Q: What does r2SCAN+rVV10 give for the (33-1) surface of Hg2ZnTe3 (Cc)?
A: The E_surf is 0.3 J m-2.

Q: What does r2SCAN give for the (211) surface of Nb5Si3 (I4/mcm)?
A: The E_surf is 2.6 J m-2.

Q: What does PBEsol give for the (10-11) facet of Ca5LaGe3 (P3m1, trigonal)?
A: The E_surf is 0.6 J m-2.

Task: estimate the r2SCAN result for the (01-12) facet of 3R-CuAlO2.
Answer: E_surf 1.1 J m-2